crystal	space group	system	functional	result
WMo2ReS8	-	sheet	DFT (PBEsol)	N(E) within ~0.2 eV of E$_F$ 0.592 states/eV per atom
Ge3Se2S	Amm2	-1.6% biaxial strain in the (001) plane	r2SCAN+rVV10	N(E) within ~0.2 eV of E$_F$ 0.072 states/eV per atom; strain-induced change in total energy 3.457 meV/atom; average in-plane normal stress (+ tensile, − compressive) -1.449 GPa
Sc$_2$NiAlO$_6$	R3	-	DFT (PBEsol)	N(E) within ~0.2 eV of E$_F$ 0.416 states/eV per atom; DOS spin polarization near E$_F$ 100 %; largest local spin magnetic moment μ$_{spin}$ 0.737 Bohr magnetons
Mn2SnPb3	Fmm2	+2.4% biaxial strain in the (001) plane	DFT (PBEsol)	N(E) within ~0.2 eV of E$_F$ 0.860 states/eV per atom; DOS spin polarization near E$_F$ -33.82 %; largest local spin magnetic moment μ$_{spin}$ 3.299 Bohr magnetons; average in-plane normal stress (+ tensile, − compressive) 2.196 GPa
CaYPd$_2$Sn$_2$	P-3m1	-	rev-vdW-DF2	N(E) within ~0.2 eV of E$_F$ 0.473 states/eV per atom
MoSiO$_2$	P3m1	at 2 GPa	rev-vdW-DF2	N(E) within ~0.2 eV of E$_F$ 0.317 states/eV per atom; mean Fermi speed 5.657 10⁵ m/s
HfV$_4$Mo	Cmmm	on the lattice of TiV4Mo	DFT (r2SCAN)	N(E) within ~0.2 eV of E$_F$ 1.104 states/eV per atom; shear modulus (VRH average) 70.70 GPa; Hill Young's modulus E$_H$ 191.5 GPa; Poisson's ratio ν$_H$ in the Hill approximation 0.354; v$_L$ (polycrystal) 5.798 km s⁻¹; aggregate shear-wave velocity V$_S$ 2.753 km s⁻¹
Fe2Pd3Pt2Ni	Amm2	-4.5% uniaxial strain along [010]	SOGGA	N(E) within ~0.2 eV of E$_F$ 1.010 states/eV per atom; DOS spin polarization near E$_F$ -34.19 %; largest local spin magnetic moment μ$_{spin}$ 2.879 Bohr magnetons; σ (uniaxial, tension positive) -16.55 GPa